First-principles data

With r²SCAN, we obtain for an O atom (bonded to 2 In and 2 Ga; 3.65 Å from the defect) at an O vacancy (charge +2; the missing O was bonded to 3 In and 1 Ga; nearest metals In at 2.1 Å, Ga at 2.3 Å, In at 2.5 Å, In at 3.0 Å and Ga at 3.3 Å) in amorphous-phase InGaZnO4 (remark: not checked against measurements; a learned potential made the glass; includes a lasting rearrangement of the glass; without the cell's charged background, about 0.2 eV higher per unit of positive charge; with the core hole its sign may differ) an initial-state oxygen 1s core-electron binding energy minus its mean value in the film without defects of 0.26 eV and an initial-state O 1s core-level binding energy shift relative to the same atom in the defect-free structure of 0.07 eV.